Pb$_{3}$HfZrNbO$_{9}$ (#156) by MACE-MPA-0 (machine-learned potential) → polycrystalline shear modulus in the Voigt-Reuss-Hill approximation 35.47 GPa, VRH Young's modulus 96.96 GPa, single-crystal elastic constant C11 206.5 GPa, single-crystal elastic constant C12 97.76 GPa, single-crystal elastic constant C13 81.14 GPa, single-crystal elastic constant C33 167.2 GPa
MgScAlO$_{4}$ (#160), pressurized to 8 GPa by DFT (PBEsol) → a-axis length 3.199 Å, lattice constant c 24.46 Å, density ρ 3.683 g/cm^3, mean NN distance 1.902 Å, shortest Al–neighbor distance in the first coordination shell 1.830 Å, longest Al bond length in the first coordination shell 1.850 Å
SnGe3 (R3m), +2% biaxial strain in the (11-20) plane by DFT (PBEsol) → cell volume per atom 27 Å³ per atom
KBaFe$_{4}$As$_{4}$ (#12), biaxial ε$_{∥}$ = +0.75%, (100) plane by DFT (PBEsol) → a-axis length 13.48 Å, b lattice parameter 3.851 Å, lattice constant c 7.656 Å, density ρ 6.089 g/cm^3, mean NN distance 2.509 Å, shortest As–neighbor distance in the first coordination shell 2.295 Å
AgInPBr (#24) by HSEsol → calculated direct band gap 1.268 eV
KZnP (#194), +2% biaxial strain parallel to (0001), zero out-of-plane strain by revPBE → total energy per atom referenced to zero strain 7.527 meV atom⁻¹, mean in-plane normal stress in the tension-positive convention 2.284 GPa
HfGeO$_{4}$ (#119) by DFT (PBEsol) (remark: without LO-TO splitting) → maximum zone-center phonon frequency (no LO-TO splitting) 740 cm-1
MnCoB$_{8}$ (#10) by SevenNet-l3i5 (machine-learned potential) → bulk elastic modulus 204 GPa
MgZnTe$_{2}$ (#156), +4.5% biaxial strain parallel to (11-20), zero out-of-plane strain by RPBE → total energy per atom referenced to zero strain 30.40 meV atom⁻¹, mean in-plane normal stress in the tension-positive convention 2.987 GPa
YF$_{3}$ (#221) by DFT (PBE) → density ρ 2.892 g/cm^3, mean NN distance 2.188 Å, a-axis length 4.376 Å, average nearest-neighbor distance at the 6-coordinate Y site 2.188 Å [experiment: YF3 (Pnma): density = 5.069 g/cm³]
Sc$_{2}$MnFeO$_{6}$ (#146) by PET-OMat-S (machine-learned potential) (remark: not the ground state) → lowest Γ-point phonon frequency excluding acoustic modes (imaginary reported as negative) -520.8 cm-1
Janus SnSSe (#156) by DFT-LDA → E$_{form}$ -0.5 eV atom⁻¹
Pb$_{2}$TiHfO$_{6}$ (#123) by DFT (PBEsol) (remark: doubtful) → density ρ 9.410 g/cm^3
SbBr$_{3}$ (#12), [100] axis strained uniaxially by -2.4% by r2SCAN+D4 → calculated band gap 2.5 eV
MnTe$_{2}$ (#205), with the lattice vectors of RuTe$_{2}$ by DFT (PBEsol) → magnetic moment 0.9 μ_B/atom
Ga$_{2}$AlN$_{3}$ (#186) by PET-OMAD-S (machine-learned potential) → cell volume per atom 11 Å³ per atom